DFT results

When indium bismuthide (InBi) (P4/nmm, no. 129) is calculated with PBEsol + SOC, the electron-phonon coupling parameter λ_ep is 0.24, the share of the total EPC constant due to the three lowest-frequency phonon branches is 46 %, the T_c is 0.00 K, the anisotropic superconducting transition temperature is 0.00 K, the renormalized Sommerfeld coefficient γ_0(1 + λ_ep) is 0.87 mJ/(K² mol of formula units) and the spin-summed Fermi-level DOS is 0.15 per eV per atom.
We ran r²SCAN on Ti₃GeN (Cmcm, no. 63) and found that its electron-phonon coupling parameter λ_ep is 0.33, its share of the total EPC constant due to the three lowest-frequency phonon branches is 15 %, its T_c is 0.00 K, its anisotropic superconducting transition temperature is 0.00 K, its renormalized Sommerfeld coefficient γ_0(1 + λ_ep) is 7.2 mJ/(K² mol of formula units) and its spin-summed Fermi-level DOS is 0.46 per eV per atom.
We ran PBEsol + SOC on TiIrGa (P6̄2m, no. 189) and found that its electron-phonon coupling parameter λ_ep is 0.20, its share of the total EPC constant due to the three lowest-frequency phonon branches is 23 %, its T_c is 0.00 K, its anisotropic superconducting transition temperature is 0.00 K, its renormalized Sommerfeld coefficient γ_0(1 + λ_ep) is 2.5 mJ/(K² mol of formula units) and its spin-summed Fermi-level DOS is 0.29 per eV per atom.
We ran PBEsol + SOC on HfZr₃N (Pm3̄m, no. 221) and found that its electron-phonon coupling parameter λ_ep is 0.49, its share of the total EPC constant due to the three lowest-frequency phonon branches is 35 %, its T_c is 1.0 K, its anisotropic superconducting transition temperature is 1.2 K, its Tc (McMillan) is 1.2 K and its superconducting transition temperature from the Allen–Dynes formula is 1.2 K.
We ran r²SCAN on BaRhPdSn₂ (P4/nmm, no. 129) and found that its electron-phonon coupling parameter λ_ep is 0.35, its share of the total EPC constant due to the three lowest-frequency phonon branches is 27 %, its T_c is 0.00 K, its anisotropic superconducting transition temperature is 0.00 K, its renormalized Sommerfeld coefficient γ_0(1 + λ_ep) is 6.8 mJ/(K² mol of formula units) and its spin-summed Fermi-level DOS is 0.43 per eV per atom.
When Pd₁₆S₇ (I4̄3m, no. 217) is calculated with r²SCAN, the electron-phonon coupling parameter λ_ep is 0.58, the share of the total EPC constant due to the three lowest-frequency phonon branches is 13 %, the T_c is 1.7 K, the anisotropic superconducting transition temperature is 1.8 K, the Tc (McMillan) is 2.0 K and the superconducting transition temperature from the Allen–Dynes formula is 2.1 K. In the lab, Pd16S7 (I-43m) shows a superconducting temperature of 1.63 K (cubic, nominal Pd2.2S).
We ran r²SCAN on BaNi₂P₄ (Immm, no. 71) and found that its electron-phonon coupling parameter λ_ep is 0.28, its share of the total EPC constant due to the three lowest-frequency phonon branches is 15 %, its T_c is 0.00 K, its anisotropic superconducting transition temperature is 0.00 K, its renormalized Sommerfeld coefficient γ_0(1 + λ_ep) is 5.7 mJ/(K² mol of formula units) and its spin-summed Fermi-level DOS is 0.27 per eV per atom.
We ran r²SCAN on SrPdIn₂ (Cmcm, no. 63) and found that its electron-phonon coupling parameter λ_ep is 0.37, its share of the total EPC constant due to the three lowest-frequency phonon branches is 32 %, its T_c is 0.00 K, its anisotropic superconducting transition temperature is 0.00 K, its renormalized Sommerfeld coefficient γ_0(1 + λ_ep) is 5.4 mJ/(K² mol of formula units) and its spin-summed Fermi-level DOS is 0.42 per eV per atom.
We ran r²SCAN on Ti4P3 (I-43d) and found that its electron-phonon coupling parameter λ_ep is 0.60, its share of the total EPC constant due to the three lowest-frequency phonon branches is 11 %, its T_c is 4.2 K, its anisotropic superconducting transition temperature is 4.1 K, its Tc (McMillan) is 4.5 K and its superconducting transition temperature from the Allen–Dynes formula is 4.6 K.
When NbMnFe₄ (F4̄3m, no. 216) is calculated with GGA-PBEsol, the electron-phonon mass enhancement parameter λ of minority-spin carriers is 0.49 and the transport EPC parameter in the minority spin channel is 0.48.
When TiP-type HfAs is calculated with PBEsol + SOC, the electron-phonon coupling parameter λ_ep is 0.19, the share of the total EPC constant due to the three lowest-frequency phonon branches is 21 %, the T_c is 0.00 K, the anisotropic superconducting transition temperature is 0.00 K, the renormalized Sommerfeld coefficient γ_0(1 + λ_ep) is 1.4 mJ/(K² mol of formula units) and the spin-summed Fermi-level DOS is 0.25 per eV per atom.
When Sc2MgIr4Ga (P4/mmm) is calculated with r²SCAN, the electron-phonon coupling parameter λ_ep is 0.15, the share of the total EPC constant due to the three lowest-frequency phonon branches is 26 %, the T_c is 0.00 K, the anisotropic superconducting transition temperature is 0.00 K, the renormalized Sommerfeld coefficient γ_0(1 + λ_ep) is 6.9 mJ/(K² mol of formula units) and the spin-summed Fermi-level DOS is 0.32 per eV per atom.
We ran PBEsol + SOC on Ir₄SiP (P4/mmm, no. 123) and found that its electron-phonon coupling parameter λ_ep is 0.40, its share of the total EPC constant due to the three lowest-frequency phonon branches is 27 %, its T_c is 0.32 K, its anisotropic superconducting transition temperature is 0.44 K, its Tc (McMillan) is 0.38 K and its superconducting transition temperature from the Allen–Dynes formula is 0.39 K.
We ran r²SCAN on Li₂Sm₂Ge₃ (Cmcm, no. 63) and found that its electron-phonon coupling parameter λ_ep is 0.26, its share of the total EPC constant due to the three lowest-frequency phonon branches is 10 %, its superconducting T_c without 4f moments is 0.00 K, its superconducting transition temperature from an anisotropic calculation without 4f moments is 0.00 K, its renormalized Sommerfeld coefficient γ_0(1 + λ_ep) is 3.9 mJ/(K² mol of formula units) and its spin-summed Fermi-level DOS is 0.19 per eV per atom.
When fluorite-type AuIn₂ is calculated with PBEsol + SOC, the electron-phonon coupling parameter λ_ep is 0.39, the share of the total EPC constant due to the three lowest-frequency phonon branches is 54 %, the T_c is 0.12 K, the anisotropic superconducting transition temperature is 0.12 K, the Tc (McMillan) is 0.14 K and the superconducting transition temperature from the Allen–Dynes formula is 0.14 K. As measured, it has a superconducting temperature of 0.207 K.
We ran PBEsol + SOC on LaOsGe₃ (I4mm, no. 107) and found that its electron-phonon coupling parameter λ_ep is 0.37, its share of the total EPC constant due to the three lowest-frequency phonon branches is 25 %, its T_c is 0.13 K, its anisotropic superconducting transition temperature is 0.15 K, its Tc (McMillan) is 0.15 K and its superconducting transition temperature from the Allen–Dynes formula is 0.15 K.
When Y2AgAu3Al4 (P-4m2) is calculated with PBEsol + SOC, the electron-phonon coupling parameter λ_ep is 0.41, the share of the total EPC constant due to the three lowest-frequency phonon branches is 22 %, the T_c is 0.25 K, the anisotropic superconducting transition temperature is 0.26 K, the Tc (McMillan) is 0.30 K and the superconducting transition temperature from the Allen–Dynes formula is 0.30 K.
We ran r²SCAN on ErP (Fm-3m) and found that its electron-phonon coupling parameter λ_ep is 0.10, its share of the total EPC constant due to the three lowest-frequency phonon branches is 12 %, its superconducting T_c without 4f moments is 0.00 K, its superconducting transition temperature from an anisotropic calculation without 4f moments is 0.00 K, its renormalized Sommerfeld coefficient γ_0(1 + λ_ep) is 0.41 mJ/(K² mol of formula units) and its spin-summed Fermi-level DOS is 0.08 per eV per atom.
We ran r²SCAN on MgAg₄Al (Amm2, no. 38) and found that its electron-phonon coupling parameter λ_ep is 0.32, its share of the total EPC constant due to the three lowest-frequency phonon branches is 33 %, its T_c is 0.00 K, its anisotropic superconducting transition temperature is 0.00 K, its renormalized Sommerfeld coefficient γ_0(1 + λ_ep) is 5.2 mJ/(K² mol of formula units) and its spin-summed Fermi-level DOS is 0.28 per eV per atom.
We ran r²SCAN on BaAuZn₂Ge (I4mm, no. 107) and found that its electron-phonon coupling parameter λ_ep is 0.47, its share of the total EPC constant due to the three lowest-frequency phonon branches is 48 %, its T_c is 0.48 K, its anisotropic superconducting transition temperature is 0.51 K, its Tc (McMillan) is 0.56 K and its superconducting transition temperature from the Allen–Dynes formula is 0.57 K.
We ran PBEsol + SOC on Y₂HfN₃ (P3̄m1, no. 164) and found that its electron-phonon coupling parameter λ_ep is 0.36, its share of the total EPC constant due to the three lowest-frequency phonon branches is 15 %, its T_c is 0.24 K, its anisotropic superconducting transition temperature is 0.26 K, its Tc (McMillan) is 0.30 K and its superconducting transition temperature from the Allen–Dynes formula is 0.30 K.
When Ti₄MoIr₃ (I4/mmm, no. 139) is calculated with r²SCAN, the electron-phonon coupling parameter λ_ep is 0.47, the share of the total EPC constant due to the three lowest-frequency phonon branches is 39 %, the T_c is 0.71 K, the anisotropic superconducting transition temperature is 0.93 K, the Tc (McMillan) is 0.85 K and the superconducting transition temperature from the Allen–Dynes formula is 0.87 K.
We ran r²SCAN on Y₂Ni₂In (Cmmm, no. 65) and found that its electron-phonon coupling parameter λ_ep is 0.27, its share of the total EPC constant due to the three lowest-frequency phonon branches is 30 %, its T_c is 0.00 K, its anisotropic superconducting transition temperature is 0.00 K, its renormalized Sommerfeld coefficient γ_0(1 + λ_ep) is 7.6 mJ/(K² mol of formula units) and its spin-summed Fermi-level DOS is 0.51 per eV per atom.
We ran r²SCAN on YMgCu4 (F-43m) and found that its electron-phonon coupling parameter λ_ep is 0.25, its share of the total EPC constant due to the three lowest-frequency phonon branches is 29 %, its T_c is 0.00 K, its anisotropic superconducting transition temperature is 0.00 K, its renormalized Sommerfeld coefficient γ_0(1 + λ_ep) is 6.9 mJ/(K² mol of formula units) and its spin-summed Fermi-level DOS is 0.39 per eV per atom.